an O vacancy near the interface of Al2O3 on In-terminated InP(001) (1.1 Å into the amorphous Al2O3 from interface 1, the upper cation-terminated (001) face of InP against Al2O3, at a site bonded to 2 Al + 1 In) was studied in HISS (remark: one site in one model; a lower structure may be missing; the same calculation in HSE06 missed its lab check), where its spacing of the (q/q−1) and (q+1/q) charge transition levels, U_eff = ε(q/q−1) − ε(q+1/q), at q = +1 equals 0.28 eV.